Computed values

Compound & Symmetry & Theory & N(E) within ~0.2 eV of E$_{F}$ [states/eV per atom] & Spin polarization near the Fermi level [%] & Maximum local spin moment [μB] \\
\hline
Ti$_{2}$Si$_{3}$C$_{3}$Sn$_{2}$ & P3m1 & rev-vdW-DF2 & 0.563 & 14.24 & 0.378 \\